HSE06 hybrid DFT predicts that an arsenic substitutional on silicon in beta-Si3N4 (charge -2, spin 1/2, about C1 symmetry, nucleus: N with 2 Si at 1.64 Å, 2.46 Å from the atom with the most spin) (remark: this charge is never the stable one) has a ¹⁴N principal hyperfine coupling constant (smallest in magnitude) of 37.7 MHz, a ¹⁴N HFC principal value Aii (second largest in magnitude) of 37.8 MHz, a largest-magnitude principal value of the ¹⁴N hyperfine tensor of 55.5 MHz and a core-polarization correction to the ¹⁴N Fermi-contact hyperfine coupling of -5.16 MHz.